* MgRh6Si4 [P-6m2]: vdW-DF-cx formation energy -0.8 eV atom⁻¹
* Pd5Ge [R32], on the lattice of Pd5Sn: DFT (PBEsol) (remark: without LO-TO splitting) ω_max(Γ) 201 cm^-1
* ZrPtGa [P63/mmc]: r²SCAN+SOC volume 17 Å³ per atom
* B3 ZnO: AFQMC E_coh per atom 3.771 eV atom⁻¹; vs experiment: ZnO (P63mc): cohesive energy 174 kcal/mol
* Nb3WB4 [Cm]: DFT (PBEsol) B0 298 GPa
* Y2SnAlC [P4/mmm]: DFT (PBEsol) elastic constant C33 163.7 GPa, elastic constant C44 68.58 GPa, Poisson's ratio νH in the Hill approximation 0.267, vL (polycrystal) 5.421 km/s, S-wave velocity of the polycrystalline material 3.055 km/s, Debye temperature (elastic) 374.6 K
* Y2TeS [P63/mmc]: BEEF-vdW volume 25 Å³ per atom
* ZrPtPdMg [F-43m]: DFT-LDA volume 16 Å³ per atom